DFT results

formula	space group	case	measured	method	remark	result
Ti12AlIn3N4	Im-3m	C substituting for N, 25% C	-	GGA-PBEsol	-	density of states within about 0.4 eV of the Fermi level 0.948 states/eV per atom
ordered W0.75Mo0.25Si2	Cmmm	Fe atom occupying a W lattice site (site 1 of 2), 1-in-9 replacement	-	LDA	-	density of states within about 0.4 eV of the Fermi level 0.156 states/eV per atom; spin polarisation near the Fermi level 1.30 %; net spin moment of the cell 1.722 μB; largest spin moment on one atom 1.363 μB
SrCuSb	P63/mmc	-	-	LDA	doubtful: the average over energy may be far from the value at the Fermi level itself, and can even change the other way	density of states within about 0.4 eV of the Fermi level 0.206 states/eV per atom
La2ScTl9	P-3m1	-	-	GGA-PBEsol	-	density of states within about 0.4 eV of the Fermi level 0.568 states/eV per atom
HfTa3C4	R-3m	neutral Hf monovacancy, supercell of 32 atoms	-	RPBE	-	density of states within about 0.4 eV of the Fermi level 0.281 states/eV per atom
TiWBSe	P-6m2	neutral W monovacancy, supercell of 32 atoms	-	GGA-PBEsol	-	density of states within about 0.4 eV of the Fermi level 0.353 states/eV per atom
NiAs-type SnCu	-	Co atom occupying a Cu lattice site, 1-in-16 replacement	-	r²SCAN	-	density of states within about 0.4 eV of the Fermi level 0.301 states/eV per atom
YSc4N5	I4/mmm	-	-	GGA-PBEsol	-	density of states within about 0.4 eV of the Fermi level 0.042 states/eV per atom
MoRe	R-3m	neutral Re-on-Mo antisite defect, supercell of 32 atoms	-	GGA-PBE	-	density of states within about 0.4 eV of the Fermi level 0.963 states/eV per atom
Al2Au	I4/mcm	-	-	GGA-PBEsol	-	density of states within about 0.4 eV of the Fermi level 0.336 states/eV per atom
CoWP	Pnma	-	-	GGA-PBEsol	-	density of states within about 0.4 eV of the Fermi level 0.617 states/eV per atom
Hf4CN3	R-3m	neutral N monovacancy (site 2 of 2), supercell of 32 atoms	-	GGA-PBEsol	-	density of states within about 0.4 eV of the Fermi level 0.269 states/eV per atom
HfTiC2	Pmmn	-	-	PW91	-	density of states within about 0.4 eV of the Fermi level 0.155 states/eV per atom
Cu2Sb-type MnAlGe	P4/nmm	-	ordered moment 1.7 μB (Cu2Sb type, for Mn, M(I) site)	GGA-PBEsol	-	density of states within about 0.4 eV of the Fermi level 0.508 states/eV per atom; spin polarisation near the Fermi level -36.83 %; largest spin moment on one atom 1.783 μB
Ba2ZrNbO6	P4/mmm	Cl atom occupying an O lattice site (next to 2 Zr), 16.7% Cl substitution	-	LAK	-	density of states within about 0.4 eV of the Fermi level 0.343 states/eV per atom
Pt3NiSi4	Pm	-	-	PW91	-	density of states within about 0.4 eV of the Fermi level 0.264 states/eV per atom